According to DFT-PBEsol, Ti3W2 (R-3m) has a DOS within ~0.2 eV of E_F of 1.242 states/eV per atom.
At the r2SCAN+rVV10 level, Co2Al3Ni3 (Pm) (on the lattice of Co2Pd3Ni3) shows a DOS within ~0.2 eV of E_F of 0.520 states/eV per atom, a spin polarisation of the electronic states near the Fermi level of -35.67 % and a maximum site-projected spin moment of 1.737 μB.
At the DFT-HSE06 level, Sn3Ge2 (Cm) shows a DOS within ~0.2 eV of E_F of 0.366 states/eV per atom.
At the DFT-PBEsol level, Ga5NSb4 (Imm2) shows a DOS within ~0.2 eV of E_F of 0.099 states/eV per atom.
At the DFT-PBEsol level, RuIrNi2Al4 (Pmm2) ((001) in-plane biaxial strain of +1.5%) (remark: doubtful: the k-mesh, or the interpolation on it, may be too coarse) shows a DOS within ~0.2 eV of E_F of 0.437 states/eV per atom.
According to DFT-HSE06, V3B2 (P4/mbm) (+1.6% equibiaxial strain in (001), other strain components zero) has a DOS within ~0.2 eV of E_F of 0.244 states/eV per atom.
According to DFT-PBEsol, B20 MnSi (P2_13) ((110) in-plane biaxial strain of -0.5%) has a DOS within ~0.2 eV of E_F of 0.701 states/eV per atom, a spin polarisation of the electronic states near the Fermi level of -32.19 %, a maximum site-projected spin moment of 0.924 μB, a strain-induced change in total energy of 0.915 meV/atom and an average in-plane stress (σ_xx + σ_yy)/2 (tensile > 0) of -2.414 GPa. Measurements on unstrained MnSi (B20, P213) find an ordered moment of 0.4 μB (for Mn, approximate, helical ordered state).
At the DFT (LDA) level, Pd2Si (P-62m) (-1.5% uniaxial strain along [11-20]) shows a DOS within ~0.2 eV of E_F of 0.204 states/eV per atom, a strain-induced change in total energy of 1.113 meV/atom and a uniaxial stress σ (positive in tension) of -1.789 GPa.
At the DFT-r2SCAN level, Zr2MnIr2NiAl2 (P-4m2) shows a DOS within ~0.2 eV of E_F of 0.472 states/eV per atom, a polycrystalline shear modulus in the Voigt-Reuss-Hill approximation of 78.62 GPa, a VRH Young's modulus of 208.1 GPa, an elastic stiffness constant C11 of 314.5 GPa, an elastic stiffness constant C12 of 119.8 GPa and an elastic stiffness constant C13 of 156.9 GPa.
According to r2SCAN+rVV10, TiMo3 (Fm-3m) (+2% biaxial strain in the (111) plane) has a DOS within ~0.2 eV of E_F of 0.789 states/eV per atom and a mean Fermi speed of 5.619 10⁵ m/s.
According to DFT (LDA), rocksalt CoO ((110) in-plane biaxial strain of -1.6%) (remark: not the ground state) has a DOS within ~0.2 eV of E_F of 1.944 states/eV per atom, a mean Fermi speed of 1.676 10⁵ m/s, a spin polarisation of the electronic states near the Fermi level of -66.02 % and a maximum site-projected spin moment of 2.127 μB. Experimentally, unstrained CoO (Fm-3m) has an ordered moment of 3.8 μB (for Co, bulk).
At the BLYP level, Sc5SiS4 (I4/m) shows a DOS within ~0.2 eV of E_F of 0.491 states/eV per atom.